DFT results

reaction CH3CCCCH3* + O* → CH3CCCCH2* + OH* on the Mo(110) surface
functional: rev-vdW-DF2
remark: this method missed its lab check
transition-state energy relative to the separately adsorbed reactants: 1.44 eV

β-Si3N4 (0001) with surface densities of 6.0 nm⁻² for NH2 and 6.0 nm⁻² for NH, Hf atom (bonded to 4 O, and to N of the surface) of intact adsorbed Hf(OMe)4, coverage 0.67 per nm²
functional: r²SCAN+rVV10
distance from Hf to its nearest bonded O neighbour: 1.93 angstrom
distance from Hf to its farthest bonded O neighbor: 2.00 angstrom
Hf(adsorbate)-N(surface) bond distance: 2.34 angstrom
height h above the top non-H atom of the adsorbate-free slab: 2.3 angstrom

amorphous InGaZnO4 of low density (4.75 g/cm³), Zn atom (bonded to 4 O at 1.82 to 2.04 Å), defect-free, quenched sample 5
functional: LAK on r²SCAN geometries
remark: such values missed their lab check; a learned potential made the glass
nuclear quadrupole coupling constant C_Q of ⁶⁷Zn: -29.3 MHz

gaseous TeH(OSiMe3), name: hydrido(trimethylsiloxo)tellurium
functional: PBE0-D3(BJ)//ωB97X-D3(BJ)
remark: not checked against measurements
IE_v: 8.25 eV
adiabatic IP: 7.89 eV
adiabatic electron affinity EA_ad: 1.09 eV
anion vertical detachment energy: 2.36 eV

dissociation of adsorbed CH3CH2C(O)CHCCHCHCH into adsorbed CH3CHC(O)CHCCHCHCH and H on Ru(0001)
functional: RPBE//rev-vdW-DF2
remark: not checked against measurements
ΔE of reaction with adsorbates at infinite separation: -0.31 eV

one H2 molecule on free-standing graphene with a divacancy whose 4 rim atoms are replaced by O
functional: HSE06-D3(BJ) on r²SCAN+rVV10 geometries
remark: r2SCAN+rVV10 missed its lab check on the few such cases measured
E_ads (physisorption, negative = bound): -0.073 eV

OH⁻ + Os(OH)3 fragmentation channel in DEA to gaseous Os(OH)4
functional: ωB97M-V//ωB97X-D3(BJ)
remark: not checked against measurements; a ground state's spin is unsure
thermochemical reaction threshold ΔE(0 K): 1.38 eV

TaSi2 (P6422), (11-21) facet, outer planes as cut: TaSi2/Si/TaSi/Si at depths of 0.0/0.3/0.4/1.8 Å
functional: optB88-vdW//rev-vdW-DF2
remark: not checked against measurements
surface energy γ: 2.6 J m⁻²